crystal & space group & method & remark & energy of mixing from InGa2Al3As4Sb2 and InGa2Al3As4Bi2 in the Cm structure [meV/atom] \\
\hline
InGa$_{2}$Al$_{3}$As$_{4}$BiSb & Cm, no. 8 & optB86b-vdW & doubtful: it includes the strain energy of another functional's geometry & 2.972 \\